Simulation summary

crystal  symmetry  system  method  result
tetragonal PbTiO3  P4mm  temperature: 300, carriers: holes, doping: 19  AMSET in r2SCAN with spin-orbit coupling  AMSET-calculated hole mobility μh at 300 K 45 cm²/(V s); thermoelectric power from AMSET for 10¹⁹ holes/cm³ at 300 K 243 uV/K; peak thermoelectric power factor (PF) for holes calculated with AMSET at 300 K 12.5 μW/(cm K²)
NaLiS  No. 129  temperature: 300, carriers: holes, doping: 19  AMSET in r2SCAN with spin-orbit coupling  AMSET-calculated hole mobility μh at 300 K 5 cm²/(V s); thermoelectric power from AMSET for 10¹⁹ holes/cm³ at 300 K 438 uV/K; peak thermoelectric power factor (PF) for holes calculated with AMSET at 300 K 25.9 μW/(cm K²)
Cs2LiBiBr6  No. 164  temperature: 300, bands: hse06, carriers: holes, doping: 19  AMSET (r2SCAN's bands fitted to HSE06's, with spin-orbit coupling)  AMSET-calculated hole mobility μh at 300 K 1 cm²/(V s); second-best-axis μp at 300 K computed with AMSET 1 cm²/(V s); polar optical phonon (POP) fraction of intrinsic hole scattering at 300 K 99 %; polar optical phonon scattering rate of holes in the pure crystal at 300 K 792.1 per ps; μp from AMSET at 300 K and 10¹⁹ holes/cm³ 2 cm²/(V s); p-type conductivity at p = 10¹⁹ cm⁻³ and 300 K (AMSET) 4 S/cm
CuAu-ordered CuAlSe2  -  temperature: 300, carriers: holes, doping: 19  AMSET in r2SCAN with spin-orbit coupling  AMSET-calculated hole mobility μh at 300 K 46 cm²/(V s); thermoelectric power from AMSET for 10¹⁹ holes/cm³ at 300 K 357 uV/K
CuZn2AlS4  No. 121  temperature: 300, bands: hse06, carriers: holes, doping: 19  AMSET (r2SCAN's bands fitted to HSE06's, with spin-orbit coupling)  AMSET-calculated hole mobility μh at 300 K 21 cm²/(V s); second-best-axis μp at 300 K computed with AMSET 17 cm²/(V s); polar optical phonon (POP) fraction of intrinsic hole scattering at 300 K 96 %; polar optical phonon scattering rate of holes in the pure crystal at 300 K 65.4 per ps; μp from AMSET at 300 K and 10¹⁹ holes/cm³ 15 cm²/(V s); p-type conductivity at p = 10¹⁹ cm⁻³ and 300 K (AMSET) 25 S/cm
PbSb2O6  No. 162  temperature: 300, carriers: holes, doping: 19  AMSET in r2SCAN with spin-orbit coupling  AMSET-calculated hole mobility μh at 300 K 12 cm²/(V s); thermoelectric power from AMSET for 10¹⁹ holes/cm³ at 300 K 274 uV/K; peak thermoelectric power factor (PF) for holes calculated with AMSET at 300 K 7.7 μW/(cm K²)
InTiTaO6  Pc  temperature: 300, bands: hse06, carriers: holes, doping: 19  AMSET (r2SCAN's bands fitted to HSE06's, with spin-orbit coupling)  AMSET-calculated hole mobility μh at 300 K 7 cm²/(V s); second-best-axis μp at 300 K computed with AMSET 9 cm²/(V s); polar optical phonon (POP) fraction of intrinsic hole scattering at 300 K 97 %; polar optical phonon scattering rate of holes in the pure crystal at 300 K 104.1 per ps; μp from AMSET at 300 K and 10¹⁹ holes/cm³ 9 cm²/(V s); p-type conductivity at p = 10¹⁹ cm⁻³ and 300 K (AMSET) 15 S/cm
Mg3P2  No. 164  temperature: 300, carriers: holes, doping: 19  AMSET in r2SCAN  AMSET-calculated hole mobility μh at 300 K 64 cm²/(V s); thermoelectric power from AMSET for 10¹⁹ holes/cm³ at 300 K 222 uV/K; peak thermoelectric power factor (PF) for holes calculated with AMSET at 300 K 8.6 μW/(cm K²)
InGeSbO6  No. 102  temperature: 300, bands: hse06, carriers: holes, doping: 19  AMSET (r2SCAN's bands fitted to HSE06's, with spin-orbit coupling)  AMSET-calculated hole mobility μh at 300 K 17 cm²/(V s); second-best-axis μp at 300 K computed with AMSET 19 cm²/(V s); polar optical phonon (POP) fraction of intrinsic hole scattering at 300 K 99 %; polar optical phonon scattering rate of holes in the pure crystal at 300 K 61.2 per ps; μp from AMSET at 300 K and 10¹⁹ holes/cm³ 15 cm²/(V s); p-type conductivity at p = 10¹⁹ cm⁻³ and 300 K (AMSET) 23 S/cm
CaGa2N2  No. 166  temperature: 300, carriers: holes, doping: 18  AMSET in r2SCAN  AMSET-calculated hole mobility μh at 300 K 303 cm²/(V s); S (AMSET, p = 10¹⁸ cm⁻³, T = 300 K) 405 uV/K; peak thermoelectric power factor (PF) for holes calculated with AMSET at 300 K 11.3 μW/(cm K²)
Li2ThN2  No. 164  temperature: 300, carriers: holes, doping: 19  AMSET in r2SCAN with spin-orbit coupling  AMSET-calculated hole mobility μh at 300 K 53 cm²/(V s); thermoelectric power from AMSET for 10¹⁹ holes/cm³ at 300 K 307 uV/K; peak thermoelectric power factor (PF) for holes calculated with AMSET at 300 K 24.9 μW/(cm K²)
CuBe2GaS4  No. 82  temperature: 300, bands: hse06, carriers: holes, doping: 19  AMSET (r2SCAN's bands fitted to HSE06's, with spin-orbit coupling)  AMSET-calculated hole mobility μh at 300 K 43 cm²/(V s); second-best-axis μp at 300 K computed with AMSET 44 cm²/(V s); polar optical phonon (POP) fraction of intrinsic hole scattering at 300 K 92 %; polar optical phonon scattering rate of holes in the pure crystal at 300 K 40.7 per ps; μp from AMSET at 300 K and 10¹⁹ holes/cm³ 25 cm²/(V s); p-type conductivity at p = 10¹⁹ cm⁻³ and 300 K (AMSET) 40 S/cm
CaLaReH6  No. 216  temperature: 300, bands: hse06, carriers: holes, doping: 19  AMSET without the carriers' screening of phonons (r2SCAN's bands fitted to HSE06's, with spin-orbit coupling)  AMSET-calculated hole mobility μh at 300 K 3 cm²/(V s); second-best-axis μp at 300 K computed with AMSET 3 cm²/(V s); polar optical phonon (POP) fraction of intrinsic hole scattering at 300 K 99 %; polar optical phonon scattering rate of holes in the pure crystal at 300 K 201.0 per ps; μp from AMSET at 300 K and 10¹⁹ holes/cm³ 2 cm²/(V s); p-type conductivity at p = 10¹⁹ cm⁻³ and 300 K (AMSET) 4 S/cm
Li2MgS2  P-3m1  temperature: 300, bands: hse06, carriers: holes, doping: 19  AMSET (r2SCAN's bands fitted to HSE06's, with spin-orbit coupling)  AMSET-calculated hole mobility μh at 300 K 20 cm²/(V s); second-best-axis μp at 300 K computed with AMSET 7 cm²/(V s); polar optical phonon (POP) fraction of intrinsic hole scattering at 300 K 96 %; polar optical phonon scattering rate of holes in the pure crystal at 300 K 102.6 per ps; μp from AMSET at 300 K and 10¹⁹ holes/cm³ 22 cm²/(V s); p-type conductivity at p = 10¹⁹ cm⁻³ and 300 K (AMSET) 35 S/cm
Ac2O2Te  I4/mmm  temperature: 300, bands: hse06, carriers: holes, doping: 19  AMSET (r2SCAN's bands fitted to HSE06's, with spin-orbit coupling)  AMSET-calculated hole mobility μh at 300 K 21 cm²/(V s); second-best-axis μp at 300 K computed with AMSET 30 cm²/(V s); polar optical phonon (POP) fraction of intrinsic hole scattering at 300 K 96 %; polar optical phonon scattering rate of holes in the pure crystal at 300 K 159.4 per ps; μp from AMSET at 300 K and 10¹⁹ holes/cm³ 37 cm²/(V s); p-type conductivity at p = 10¹⁹ cm⁻³ and 300 K (AMSET) 59 S/cm
KNa2BN2  I4/mmm  -  AMSET (r2SCAN's bands fitted to HSE06's, with spin-orbit coupling)  AMSET-calculated hole mobility μh at 300 K 1 cm²/(V s); peak thermoelectric power factor (PF) for holes calculated with AMSET at 300 K 18.7 μW/(cm K²); thermoelectric power from AMSET for 10¹⁹ holes/cm³ at 300 K 517 uV/K; p-type conductivity at p = 10¹⁹ cm⁻³ and 300 K (AMSET) 3 S/cm; p-type zT_max at 300 K for an assumed κ_lat 0.41; second-best-axis μp at 300 K computed with AMSET 1 cm²/(V s)
Pb2TeI2  No. 166  temperature: 300, bands: hse06, carriers: holes, doping: 19  AMSET (r2SCAN's bands fitted to HSE06's, with spin-orbit coupling)  AMSET-calculated hole mobility μh at 300 K 54 cm²/(V s); second-best-axis μp at 300 K computed with AMSET 74 cm²/(V s); polar optical phonon (POP) fraction of intrinsic hole scattering at 300 K 98 %; polar optical phonon scattering rate of holes in the pure crystal at 300 K 117.3 per ps; μp from AMSET at 300 K and 10¹⁹ holes/cm³ 118 cm²/(V s); p-type conductivity at p = 10¹⁹ cm⁻³ and 300 K (AMSET) 189 S/cm
LiAgS  F-43m  temperature: 300, carriers: holes, doping: 19  AMSET in r2SCAN with spin-orbit coupling  AMSET-calculated hole mobility μh at 300 K 17 cm²/(V s); thermoelectric power from AMSET for 10¹⁹ holes/cm³ at 300 K 323 uV/K; peak thermoelectric power factor (PF) for holes calculated with AMSET at 300 K 30.9 μW/(cm K²)
Pb2TiGeO6  No. 107  temperature: 300, bands: hse06, carriers: holes, doping: 19  AMSET (r2SCAN's bands fitted to HSE06's, with spin-orbit coupling)  AMSET-calculated hole mobility μh at 300 K 35 cm²/(V s); second-best-axis μp at 300 K computed with AMSET 44 cm²/(V s); polar optical phonon (POP) fraction of intrinsic hole scattering at 300 K 77 %; polar optical phonon scattering rate of holes in the pure crystal at 300 K 63.8 per ps; μp from AMSET at 300 K and 10¹⁹ holes/cm³ 59 cm²/(V s); p-type conductivity at p = 10¹⁹ cm⁻³ and 300 K (AMSET) 94 S/cm
LiIrS2  No. 164  temperature: 300, bands: hse06, carriers: holes, doping: 19  AMSET without the carriers' screening of phonons (r2SCAN's bands fitted to HSE06's, with spin-orbit coupling)  AMSET-calculated hole mobility μh at 300 K 41 cm²/(V s); second-best-axis μp at 300 K computed with AMSET 51 cm²/(V s); polar optical phonon (POP) fraction of intrinsic hole scattering at 300 K 91 %; polar optical phonon scattering rate of holes in the pure crystal at 300 K 42.1 per ps; μp from AMSET at 300 K and 10¹⁹ holes/cm³ 24 cm²/(V s); p-type conductivity at p = 10¹⁹ cm⁻³ and 300 K (AMSET) 39 S/cm
Al4O2(BO4)(BO3)  No. 36  temperature: 300, bands: hse06, carriers: holes, doping: 19  AMSET (r2SCAN's bands fitted to HSE06's, with spin-orbit coupling)  AMSET-calculated hole mobility μh at 300 K 7 cm²/(V s); second-best-axis μp at 300 K computed with AMSET 6 cm²/(V s); polar optical phonon (POP) fraction of intrinsic hole scattering at 300 K 82 %; polar optical phonon scattering rate of holes in the pure crystal at 300 K 49.2 per ps; μp from AMSET at 300 K and 10¹⁹ holes/cm³ 4 cm²/(V s); p-type conductivity at p = 10¹⁹ cm⁻³ and 300 K (AMSET) 6 S/cm
AlSn2TaO6  No. 146  temperature: 300, carriers: holes, doping: 19  AMSET in r2SCAN with spin-orbit coupling  AMSET-calculated hole mobility μh at 300 K 54 cm²/(V s); thermoelectric power from AMSET for 10¹⁹ holes/cm³ at 300 K 202 uV/K
GaPN2  No. 7  temperature: 300, bands: hse06, carriers: holes, doping: 19  AMSET (r2SCAN's bands fitted to HSE06's, with spin-orbit coupling)  AMSET-calculated hole mobility μh at 300 K 171 cm²/(V s); second-best-axis μp at 300 K computed with AMSET 81 cm²/(V s); polar optical phonon (POP) fraction of intrinsic hole scattering at 300 K 76 %; polar optical phonon scattering rate of holes in the pure crystal at 300 K 18.3 per ps; μp from AMSET at 300 K and 10¹⁹ holes/cm³ 86 cm²/(V s); p-type conductivity at p = 10¹⁹ cm⁻³ and 300 K (AMSET) 138 S/cm